DFT results

[BEEF-vdW] CrPSe4 (C2/m, no. 12) (remark: doubtful: it includes the strain energy of another functional's geometry): E_form = -0.21 eV atom⁻¹
[RPA@r2SCAN] AgPd2Zn (P4/mmm, no. 123), started as P4/mmm: E_form = -0.40 eV atom⁻¹
[HSE06] Au3Ag4Ni2In3 (P3m1, no. 156): E_form = 0.07 eV atom⁻¹
[r2SCAN] CdGeTe2 (P4/mmm, no. 123): E_form = -0.20 eV atom⁻¹
[optB86b-vdW] Ge2S3Se (Cm, no. 8) (remark: doubtful: it includes the strain energy of another functional's geometry): E_form = -0.34 eV atom⁻¹
[optB88-vdW] LaNiO4 (P-1, no. 2) (remark: doubtful: it includes the strain energy of another functional's geometry): E_form = -1.98 eV atom⁻¹
[AM05] Cu2GeSeS2 (Cc) (remark: doubtful: it includes the strain energy of another functional's geometry): E_form = -0.26 eV atom⁻¹
[r2SCAN+D3(BJ)] C2H8CdI2N4S2 (P2_1/c, no. 14): E_form = -0.40 eV atom⁻¹